Simulation summary

rSCAN run on NbWIr6 (P-6m2, No. 187), +2% strain applied along the [0001] axis finished: DOS near EF (about ±0.2 eV) = 0.460 states/eV per atom